DFT results

tetragonal In₄Na₃KTe₈ (space group #89) by r²SCAN → density 5.048 g/cm³, mean distance to the nearest neighbour 3.019 Å, lattice constant a 8.466 Å, lattice constant c 7.290 Å, mean distance from K to its 10 nearest neighbours 3.641 Å, mean distance from Na to its 10 nearest neighbours 3.599 Å